Calculated properties

[DLPNO-CCSD(T)/CBS//B3LYP-D4 plus ωB97M-V/SMD solvation] the aqueous cleavage of the Si-C bond of Si(OH)3-CH3 (a cluster model of a low-k organosilicate) by water, 2 further explicit waters, in pure water, direct path with no adduct (remark: this method missed its lab check): largest free energy barrier at 25 °C measured from the reactants or any preceding minimum = 229.5 kJ/mol, log10 of the reaction rate per bond in 1/s from the Eyring equation for pure water at 25 °C = -27.4
[r2SCAN-D4/SMD//B3LYP-D4] the aqueous cleavage of the Si-H bond of Si(OH)3-H by NH2O⁻, 3 further explicit waters, etchant at 1 mol/L, associative path (remark: this method missed its lab check): largest free energy barrier at 25 °C measured from the reactants or any preceding minimum = 64.3 kJ/mol, log10(k_Eyring/s⁻¹) per bond at 25 °C with 1 mol/L etchant = 1.5
[LC-ωPBE-D3(BJ)/SMD//B3LYP-D4] aqueous Si-O bond cleavage by HF in the silylated oxide or low-k film cluster model Si(OH)3-OSi(CH3)3, associative pathway, 3 additional explicit waters, etchant concentration 1 mol/L (remark: this method missed its lab check): largest free energy barrier at 25 °C measured from the reactants or any preceding minimum = 63.2 kJ/mol, log10(k_Eyring/s⁻¹) per bond at 25 °C with 1 mol/L etchant = 1.7
[LC-ωPBE-D3(BJ)/SMD//B3LYP-D4] wet-etch step in which HCl in water breaks the In-N bond of the InN cluster model In(OH)2(H2O)-NHIn(OH)2(H2O), microsolvated by 3 additional H2O, c(preassociated etchant) = 1 mol/L, entering ligand first adds to the metal center (remark: this method missed its lab check; the metal has fewer neighbors than in many solids, so may react far more easily than its film; the metal may hold too few waters; ωB97M-V's barriers on metals are below measured ones; forms with a further bridge, which can be much lower, were left out): largest free energy barrier at 25 °C measured from the reactants or any preceding minimum = 60.9 kJ/mol, log10 of the pseudo-first-order Eyring rate constant per bond in s⁻¹ at 25 °C and 1 mol/L preassociated etchant = 2.1
[ωB97M-V/SMD//B3LYP-D4] aqueous-phase oxidation of the germanium–silicon bond in GeH(OH)2-SiH3 (a model cluster for SiGe) using H2O2 as the oxidant along with HF, 3 extra explicit H2O, preassociated etchant at 1 mol/L, multistep oxidation (remark: this method missed its lab check; B3LYP-D4 and ωB97M-V disagree, so the saddle may be misplaced; ωB97M-V's barriers for Ge and SiGe are far above those from measured etch rates): largest free energy barrier at 25 °C measured from the reactants or any preceding minimum = 79.3 kJ/mol, log10 of the pseudo-first-order Eyring rate constant per bond in s⁻¹ at 25 °C and 1 mol/L preassociated etchant = -1.1
[LC-ωPBE-D3(BJ)/SMD//B3LYP-D4] Si–H bond of the SiGe model cluster Si(GeH3)3–H oxidized by aqueous H2O2 in the presence of NH3, 3 extra explicit H2O, preassociated etchant at 1 mol/L, multistep oxidation (remark: this method missed its lab check): largest free energy barrier at 25 °C measured from the reactants or any preceding minimum = 145.4 kJ/mol, log10 of the pseudo-first-order Eyring rate constant per bond in s⁻¹ at 25 °C and 1 mol/L preassociated etchant = -12.7
[ωB97M-V/SMD//B3LYP-D4] Hf–O bond-breaking reaction in the etching of HfO2 by aqueous HF2⁻ with NH4⁺, modeled by the Hf(OH)3-OHf(OH)3 cluster, +3 explicit H2O, 1 M etchant in already associated form, alternative to the lowest route found, entering ligand binds the metal first (remark: this method missed its lab check; the metal has fewer neighbors than in many solids, so may react far more easily than its film; the metal may hold too few waters; ωB97M-V's barriers on metals are below measured ones; forms with a further bridge, which can be much lower, were left out): largest free energy barrier at 25 °C measured from the reactants or any preceding minimum = 52.7 kJ/mol
[ωB97M-V/SMD//B3LYP-D4] aqueous cleavage of the Si-C bond of Si(OH)2F-CH2SiH3 (a cluster model of SiC or SiCO) by HF with H3O⁺, microsolvated by 3 additional H2O, c(preassociated etchant) = 1 mol/L, associative path (remark: this method missed its lab check): largest free energy barrier at 25 °C measured from the reactants or any preceding minimum = 149.2 kJ/mol, log10 of the pseudo-first-order Eyring rate constant per bond in s⁻¹ at 25 °C and 1 mol/L preassociated etchant = -13.3
[LC-ωPBE-D3(BJ)/SMD//B3LYP-D4] attack of aqueous F⁻, accompanied by NH4⁺, on SiGe (modeled by the Si(OH)3-GeH3 cluster) with rupture of the Si–Ge bond, microsolvated by 3 additional H2O, c(preassociated etchant) = 1 mol/L, associative path (remark: this method missed its lab check; ωB97M-V's barriers for Ge and SiGe are far above those from measured etch rates): largest free energy barrier at 25 °C measured from the reactants or any preceding minimum = 54.9 kJ/mol, log10 of the pseudo-first-order Eyring rate constant per bond in s⁻¹ at 25 °C and 1 mol/L preassociated etchant = 3.2
[PBE0-D3(BJ)/SMD//B3LYP-D4] reaction Si(SiH3)F2-SiH3 + OH⁻ (Si-Si cleavage, aqueous, Si cluster model), microsolvated with 1 extra explicit H₂O, c(etchant) = 1 mol L⁻¹, associative mechanism, an alternative to the lowest path found (remark: this method missed its lab check; rough, as a constrained structure stands in for a saddle; with so few waters the barrier may be far off): largest free energy barrier at 25 °C measured from the reactants or any preceding minimum = 40.6 kJ/mol
[PBE0-D3(BJ)/SMD//B3LYP-D4] Si–O bond cleavage in the low-k organosilicate cluster model Si(CH3)2(OH)–OSi(OH)3 by F⁻ with NH4⁺ in aqueous solution, microsolvated by 3 additional H2O, c(preassociated etchant) = 1 mol/L, associative path (remark: this method missed its lab check): largest free energy barrier at 25 °C measured from the reactants or any preceding minimum = 74.5 kJ/mol, log10 of the pseudo-first-order Eyring rate constant per bond in s⁻¹ at 25 °C and 1 mol/L preassociated etchant = -0.3
[r2SCAN-D4/SMD//B3LYP-D4] breaking of the Si-N bond by F⁻(aq) in silicon nitride modeled as the cluster Si(NHSiH3)F2-NHSiH3, 3 extra explicit H2O, [etchant] = 1 M, associative alternative to the lowest pathway found (remark: this method missed its lab check; ωB97M-V's Si-N barriers are far below those from measured etch rates): largest free energy barrier at 25 °C measured from the reactants or any preceding minimum = 60.4 kJ/mol
[PBE0-D3(BJ)/SMD//B3LYP-D4] HF2⁻-induced splitting of Si(OSiH3)F2-OSiH3 (SiO2 model cluster) at its Si–O bond under aqueous conditions, 2 extra explicit H2O, [etchant] = 1 M, associative alternative to the lowest pathway found (remark: this method missed its lab check): largest free energy barrier at 25 °C measured from the reactants or any preceding minimum = 40.3 kJ/mol
[r2SCAN-D4/SMD//B3LYP-D4] hydrolytic cleavage of the Ge–O bond in a Ge(OH)3-OSiH3 cluster representing the oxide of SiGe in water, associative pathway in pure water, 4 extra explicit H2O (remark: this method missed its lab check): largest free energy barrier at 25 °C measured from the reactants or any preceding minimum = 35.7 kJ/mol, log10 of the reaction rate per bond in 1/s from the Eyring equation for pure water at 25 °C = 6.5
[ωB97M-V/SMD//B3LYP-D4] F⁻-assisted H2O2 oxidation of the Si–H bond in SiH2(SiH3)-H in water (Si cluster model), 3 extra explicit H2O, preassociated etchant at 1 mol/L, multistep oxidation (remark: this method missed its lab check): largest free energy barrier at 25 °C measured from the reactants or any preceding minimum = 126.5 kJ/mol, log10 of the pseudo-first-order Eyring rate constant per bond in s⁻¹ at 25 °C and 1 mol/L preassociated etchant = -9.4
[LC-ωPBE-D3(BJ)/SMD//B3LYP-D4] silicon nitride wet-etch step in which H2O cleaves the Si-N bond of the model cluster Si(NH2)2(OH)-NH2 in aqueous solution, 3 further explicit waters, in pure water, a second alternative to the lowest path found, associative path (remark: this method missed its lab check; ωB97M-V's Si-N barriers are far below those from measured etch rates): largest free energy barrier at 25 °C measured from the reactants or any preceding minimum = 56.8 kJ/mol
[ωB97M-V/SMD//B3LYP-D4] the aqueous cleavage of the Hf-N bond of HfF3-NH2 (a cluster model of the oxidised surface of a nitride of Hf) by HCl, 3 further explicit waters, etchant at 1 mol/L, its parts already together, a path on which the metal first binds the new group (remark: this method missed its lab check; the metal has fewer neighbors than in many solids, so may react far more easily than its film; the metal may hold too few waters; ωB97M-V's barriers on metals are below measured ones): largest free energy barrier at 25 °C measured from the reactants or any preceding minimum = 41.2 kJ/mol, log10 of the pseudo-first-order Eyring rate constant per bond in s⁻¹ at 25 °C and 1 mol/L preassociated etchant = 5.6
[r2SCAN-D4/SMD//B3LYP-D4] neutral In–P bond hydrolysis in In(OH)2(H2O)–PH2 (InP cluster model) in water, +3 explicit H2O, pure H2O, hydrolysis (remark: this method missed its lab check; the metal has fewer neighbors than in many solids, so may react far more easily than its film; the metal may hold too few waters; ωB97M-V's barriers on metals are below measured ones): largest free energy barrier at 25 °C measured from the reactants or any preceding minimum = 80.9 kJ/mol, log10 of the reaction rate per bond in 1/s from the Eyring equation for pure water at 25 °C = -1.4
[r2SCAN-D4/SMD//B3LYP-D4] aqueous cleavage of the Si-N bond of Si(NH2)(OH)2-NHSiH3 (a cluster model of silicon nitride) by the HO2⁻ anion with its O-O bond intact, associative pathway, 3 additional explicit waters, etchant concentration 1 mol/L (remark: this method missed its lab check; a deeper minimum may come first, from which it would be higher; ωB97M-V's Si-N barriers are far below those from measured etch rates): largest free energy barrier at 25 °C measured from the reactants or any preceding minimum = 35.5 kJ/mol, log10(k_Eyring/s⁻¹) per bond at 25 °C with 1 mol/L etchant = 6.6
[r2SCAN-D4/SMD//B3LYP-D4] HF2⁻-induced splitting of Ge(SiH3)(OH)2-SiH3 (SiGe model cluster) at its Ge–Si bond under aqueous conditions, associative pathway, 6 additional explicit waters, etchant concentration 1 mol/L (remark: this method missed its lab check; ωB97M-V's barriers for Ge and SiGe are far above those from measured etch rates): largest free energy barrier at 25 °C measured from the reactants or any preceding minimum = 133.6 kJ/mol, log10(k_Eyring/s⁻¹) per bond at 25 °C with 1 mol/L etchant = -10.6
[ωB97M-V/SMD//B3LYP-D4] the aqueous cleavage of the Si-O bond of Si(OSiH3)3-OH (a cluster model of SiO2) by water (helped by ethylenediamine), 3 further explicit waters, etchant at 1 mol/L, a second alternative to the lowest path found, associative path (remark: this method missed its lab check): largest free energy barrier at 25 °C measured from the reactants or any preceding minimum = 58.1 kJ/mol
[PBE0-D3(BJ)/SMD//B3LYP-D4] Ge–Si bond-breaking reaction in the etching of SiGe by aqueous OH⁻ with N(CH3)4⁺, modeled by the GeH(SiH3)2-SiH3 cluster, 1 M pre-complexed etchant, +3 explicit H2O, direct reaction, no adduct formed (remark: this method missed its lab check; ωB97M-V's barriers for Ge and SiGe are far above those from measured etch rates): largest free energy barrier at 25 °C measured from the reactants or any preceding minimum = 115.9 kJ/mol, log10 of the pseudo-first-order Eyring rate constant per bond in s⁻¹ at 25 °C and 1 mol/L preassociated etchant = -7.5
[ωB97M-V/C-PCM//B3LYP-D4] the aqueous oxidation of the Si-P bond of SiH2(OH)-PH2 (a cluster model of phosphorus-doped silicon) by H2O2 with HF, 3 further explicit waters, etchant at 1 mol/L, its parts already together, multistep oxidation (remark: this method missed its lab check): largest free energy barrier at 25 °C measured from the reactants or any preceding minimum = 93.6 kJ/mol, log10 of the pseudo-first-order Eyring rate constant per bond in s⁻¹ at 25 °C and 1 mol/L preassociated etchant = -3.6
[DLPNO-CCSD(T)/CBS//B3LYP-D4 plus ωB97M-V/SMD solvation] oxidation of the Si-Si bond in the silicon cluster model SiH2(OH)-SiH3 by aqueous H2O2/HF, 3 extra explicit H2O, preassociated etchant at 1 mol/L, multistep oxidation (remark: this method missed its lab check): largest free energy barrier at 25 °C measured from the reactants or any preceding minimum = 101.8 kJ/mol, log10 of the pseudo-first-order Eyring rate constant per bond in s⁻¹ at 25 °C and 1 mol/L preassociated etchant = -5.0